Simulation summary

With optB88-vdW//rev-vdW-DF2, we obtain for the bond-breaking step MoOCl4* → MoCl4* + O* on boron-precovered molybdenum (110), 23.2 B nm⁻² (lateral cell area: 1.12 nm²) (remark: the same calculation in rev-vdW-DF2 missed its lab check on clean surfaces' barriers; an earlier saddle may be higher; it binds differently on the clean surface) a transition-state energy relative to that on the clean surface, both referenced to the gas phase of 4.72 eV.
With RPBE//rev-vdW-DF2, we obtain for the reaction cyclo[C(CHC)CHCHCHCH]* → CHCHCHC(CH)CHC* on Ru(0001) precovered with 3.9 O per nm² (lateral cell area: 1.02 nm²) a transition-state energy relative to that on the clean surface, both referenced to the gas phase of 0.96 eV.
Calculations on the reaction Rh(C2H4)2(Cp)* → Rh(cyclo[CCHCHCHCH])(C2H4)2* + H* on Rh(111) precovered with 5.7 NH per nm² (lateral cell area: 1.57 nm²) with r2SCAN+rVV10//rev-vdW-DF2 (remark: the same calculation in rev-vdW-DF2 missed its lab check on clean surfaces' barriers; the slab's lower magnetic state isn't used; it binds differently on the clean surface) yield a transition-state energy relative to that on the clean surface, both referenced to the gas phase of 0.81 eV.
With RPBE//rev-vdW-DF2, we obtain for the reaction AlH3(N(CH3)3)* → AlH2(N(CH3)3)* + H* on Al-terminated θ-CuAl2(001) precovered with 1.1 acac per nm² (1.83 nm² cell, acac: acetylacetonate) (remark: the clean surface's cell may differ in width) a transition-state energy relative to that on the clean surface, both referenced to the gas phase of 0.20 eV.